Calculated properties

We ran r2SCAN with semicore states on an In atom (bonded to 5 O at 2.07 to 2.26 Å) in amorphous In-Ga-Zn oxide (In:Ga:Zn = 3:1:2) (defect-free, quenched sample 2) (remark: such values missed their lab check, which had only other elements; a learned potential made the glass) and found that its ¹¹⁵In quadrupolar coupling constant C_Q is 263 MHz.

We ran LAK on r2SCAN geometries on a Zn atom (bonded to 4 O; 3.85 Å from the defect) at an O vacancy holding one H (charge -1; as H on metal; the missing O was bonded to 3 In and 1 Zn; nearest metals In at 2.1 Å, Zn at 2.3 Å, In at 2.5 Å, In at 2.8 Å and Ga at 3.0 Å) in a-InGaZnO4 (remark: such values missed their lab check; a learned potential made the glass; it may ionize in a larger cell; metals trap two of the electrons, and in HSE06 such forms are almost never as stable as charge +1; includes a lasting rearrangement of the glass) and found that its QCC C_Q for Zn-67 is -25.6 MHz.

We ran CCSD(T)//ωB97X-D3(BJ) on the gas-phase ion-pair formation e⁻ + BiF3 → BiF2⁺ + F⁻ + e⁻ (remark: not checked against measurements) and found that its 0 K thermochemical threshold energy is 9.74 eV.

When Ge substitutional at the Sn site of freestanding single-layer 1T-SnS2 is calculated with hybrid DFT (HSE06) (remark: such sites, shapes and spins missed their lab check), the total spin magnetisation (q = 0) is 0.0 μ_B, the nearest-neighbor Ge–S distance in charge state 0 is 2.44 Å, the net Bader charge of Ge in the 0 charge state is 1.51 e, the total spin magnetisation (q = -1) is 1 μ_B, the nearest-neighbor Ge–S distance in charge state -1 is 2.55 Å and the net Bader charge of Ge in the -1 charge state is 1.22 e.

When C2F5CN → C2F5 + CN (gas phase) (parent molecule: pentafluoropropionitrile) is calculated with CCSD(T)//ωB97X-D3(BJ) (remark: not checked against measurements), the BDE at 0 K is 4.73 eV.

We ran ωB97M-V//ωB97X-D3(BJ) on gaseous dmbd (name: 2,3-dimethyl-1,3-butadiene) and found that its vertical ionization potential is 8.65 eV and its adiabatic ionization energy is 8.38 eV.

When LuNiC2 (Amm2) is calculated with TASK (remark: not checked against measurements; the lattice has imaginary phonons at 295 K in one or more functionals), the a-axis ρ₀λ figure of merit in the constant-mean-free-path approximation is 9.94 ×10⁻¹⁶ Ω m², the b-axis ρ₀λ figure of merit in the constant-mean-free-path approximation is 34.3 ×10⁻¹⁶ Ω m², the (ρ₀λ)_c, constant mean free path is 66.9 ×10⁻¹⁶ Ω m² and the product of bulk resistivity and electron mean free path, averaged over current directions, with constant mean free path is 20.7 ×10⁻¹⁶ Ω m².

We ran hybrid DFT (HSE06) on a gallium vacancy in beta-gallium(III) oxide (No. 12) (on the Ga site with 4 O neighbours at a mean 1.84 Å, net spin 2 μB at charge -1 and 1 μB at charge -2, in a metastable form at charge -1) (remark: one charge is never the lowest (negative U)) and found that its (-1/-2) thermodynamic transition level above the valence band edge is 1.55 eV and its (-1/-2) thermodynamic transition level below the conduction band edge is 2.65 eV.

We ran ωB97M-V//ωB97X-D3(BJ) on the gas-phase abstraction WOCl4 + SiH3 → WOCl3 + SiH3Cl (remark: this method missed its lab check on transition metals' reaction enthalpies; strong spin-orbit coupling is left out) and found that its reaction enthalpy ΔHr (298 K) is -191.6 kJ mol⁻¹, its ΔrG(100 °C, 1 bar) is -202.7 kJ mol⁻¹, its ΔrG(200 °C, 1 bar) is -205.2 kJ mol⁻¹, its ΔrG(300 °C, 1 bar) is -207.5 kJ mol⁻¹ and its ΔrG(400 °C, 1 bar) is -209.7 kJ mol⁻¹.

When the reaction Mo(C2H4)Cp2Cl* → MoCp2Cl* + C2H4* on Mo(110) is calculated with harmonic transition-state theory on RPBE//rev-vdW-DF2, the log10 kf(200 °C) in s⁻¹ is 8.3, the log10 kf(300 °C) in s⁻¹ is 9.1, the log10 kf(400 °C) in s⁻¹ is 9.7 and the log10 kb (s⁻¹ per site, unit coverages) at 300 °C is 7.3.

When a surface Si atom (bonded to 4 N, and to N of the adsorbate; 1.7 Å below the adsorbate-free surface's top heavy atom) beside intact adsorbed N2H4 on amorphous Si3N4 with 4.3 NH2 and 4.3 NH per nm² (coverage 0.86 per nm²) is calculated with HSE06 ΔSCF on r2SCAN+rVV10 geometries (remark: its lab check passed, but had no case like this; one small patch, and a learned potential made the glass; the surface is metastable, as it has a lower form), the Si 2p3/2 core-level binding energy (CLBE, from the surface's pre-adsorption vacuum level, aligned to one measured peak) is 105.44 eV and the EB(Si 2p3/2) − EB(substrate Si 2p3/2) is 0.17 eV.

We ran unimolecular rate theory on ωB97M(2)//PBE0-D3(BJ) on gaseous Pt(MeCp)(CH3)3 (10 Pa in 100 Pa of N2) (remark: the same calculation in ωB97M-V missed its lab check on main-group rates; faster routes may be missing) and found that its lg(k_upper / s⁻¹) at 100 °C, one-step unimolecular decomposition, sum over channels is -13.3, its lg(k_upper / s⁻¹) at 200 °C, one-step unimolecular decomposition, sum over channels is -6.5, its lg(k_upper / s⁻¹) at 300 °C, one-step unimolecular decomposition, sum over channels is -2.1, its lg(k_upper / s⁻¹) at 400 °C, one-step unimolecular decomposition, sum over channels is 1.0 and its temperature for an upper-limit total one-step unimolecular decomposition rate of 0.01 s⁻¹ is 300 °C.